crystal & case & method & remark & binding energy against the free atom (positive if bound) [eV] \\
\hline
isolated W adatom on the clean p(2×2) buckled-dimer Si(100) surface & without surface reaction & DFT-PBEsol & the same calculation in r2SCAN+rVV10 missed its lab check; may include a change of the surface itself & 6.56 \\
a single Pd adatom on TiN(111), with a full layer of NH in the places of the next N & unreacted with the surface & r2SCAN+rVV10 & this method missed its lab check; an idealized termination & 1.50 \\